A surface Zr atom (bonded to 6 O, and to F of the adsorbate; 0.8 Å below the adsorbate-free surface's top heavy atom) beside intact adsorbed HF on pristine monoclinic ZrO2(-111) (coverage 0.75 per nm²) was studied in r²SCAN on r²SCAN+rVV10 geometries (remark: at best metastable, as a reacted form is lower), where its Bader charge of Zr (ground state) equals 2.64 e and its Bader charge of Zr (with the core hole, counting its charge) equals 2.69 e.